Simulation summary

Q: What does PBEsol give for AlCoGe (#129) (+2% (110) biaxial strain)?
A: The net magnetization is 0.12 μB per atom.

Q: What does vdW-DF give for Mn5Os (Cmmm) (remark: doubtful: the run may have ended in a false, metastable or unconverged electronic or spin state)?
A: The net magnetization is 0.00 μB per atom.

Task: estimate the HSE06 result for gadolinium hexaboride (#221).
Answer: net magnetization 1.01 μB per atom

Q: What does HSE06+D3(BJ) give for Mo₂PtReS₈ (#187)?
A: The net magnetization is 0.08 μB per atom.

Task: estimate the vdW-DF-cx result for Cu₄NbIn (#216) (remark: doubtful: a missing or small moment may come from starting with too little spin, or none).
Answer: net magnetization 0.00 μB per atom

Q: What does rev-vdW-DF2 give for MnFe3Au2C2 (Pm)?
A: The net magnetization is 0.95 μB per atom.

Q: What does HSE06 give for LaCoNiP2 (I-4m2) (+2% biaxial strain in the (001) plane)?
A: The net magnetization is 0.43 μB per atom.

Q: What does HSE06 give for Co₅Mg (#189)?
A: The net magnetization is 1.59 μB per atom.

Task: estimate the HSE06 result for MoKCs₂Cl₆ (#225).
Answer: net magnetization 0.30 μB per atom

Q: What does PBEsol give for AlTiAu₂ (#123)?
A: The net magnetization is 0.14 μB per atom.

When Co3GdB2 (P6/mmm) is measured, the saturation moment per atom is 1.15 μB.
Task: estimate the BEEF-vdW result for Co₃GdB₂ (#191).
Answer: net magnetization 1.16 μB per atom

Task: estimate the PBEsol+SOC result for Ir₂FeTa (#119) (remark: not the ground state).
Answer: net magnetization 0.53 μB per atom

Task: estimate the PBEsol result for WMoVS₄ (#8) (remark: not the ground state).
Answer: net magnetization 0.22 μB per atom

Q: What does optB86b-vdW+SOC give for Pb₂Fe (#69)?
A: The net magnetization is 0.00 μB per atom.

Task: estimate the LDA result for Ni5Al (Cmmm) (-1.5% uniaxial strain along [001]).
Answer: net magnetization 0.20 μB per atom

Q: What does r2SCAN give for IrNaF₆ (#148) (uniaxial [11̄00] strain of -1.5%)?
A: The net magnetization is 0.25 μB per atom.

Q: What does r2SCAN+SOC give for γ′-Co₃Ti (-3.6% (111) biaxial strain) (remark: doubtful)?
A: The net magnetization is 0.68 μB per atom.

Task: estimate the r2SCAN result for CoWTa₂ (#225) (with the lattice vectors of Ta₂WRu).
Answer: net magnetization 0.27 μB per atom

In the lab, Fe3Pt (Pm-3m) shows a saturation moment per atom of 2.2 μB (Cu3Au (L1_2) type, ordered, extrapolated to 0 K, magnetization).
Q: What does WC give for L12 Fe₃Pt (#221)?
A: The net magnetization is 2.11 μB per atom.

Q: What does BLYP give for Ni₂VSi₂ (#139)?
A: The net magnetization is 0.21 μB per atom.

Task: estimate the rVV10 result for CuSiSO₂ (#26) (P = 1 GPa) (remark: doubtful: the k-mesh, or the interpolation on it, may be too coarse).
Answer: net magnetization 0.08 μB per atom

Q: What does PBEsol give for Mg2Sc2MoWO8 (C2/m) (at 5 GPa) (remark: not the ground state)?
A: The net magnetization is 0.00 μB per atom.

Q: What does PBEsol give for HfV3C2N2 (P3m1) (on the lattice of HfTa3C2N2)?
A: The net magnetization is 0.23 μB per atom.

Q: What does HISS give for AlFeLa₂O₆ (#87) (remark: not the ground state)?
A: The net magnetization is 0.50 μB per atom.

Q: What does r2SCAN give for L12 Pd₃Cr?
A: The net magnetization is 0.00 μB per atom.

Task: estimate the PBEsol+SOC result for copper(II) hexafluorotitanate (#225).
Answer: net magnetization 0.12 μB per atom

Q: What does LDA give for Mn₄TiNb (#216)?
A: The net magnetization is 0.00 μB per atom.

Q: What does LDA give for Ni₅Co (#123)?
A: The net magnetization is 0.78 μB per atom.

Q: What does HSE06 give for CuPdTiY (#216)?
A: The net magnetization is 0.50 μB per atom.

Experiment gives Pd3Fe (Cu3Au type, Pm-3m) a saturation moment per atom of 1 μB (approximate value).
Q: What does r2SCAN-L give for Pd₃Fe (#123)?
A: The net magnetization is 0.00 μB per atom.

Q: What does r2SCAN give for GaInFeMn (#47)?
A: The net magnetization is 1.49 μB per atom.

Q: What does PBEsol give for Sn₂CuAu₂Co (#71) (uniaxial [100] strain of -1.5%) (remark: not the ground state)?
A: The net magnetization is 0.14 μB per atom.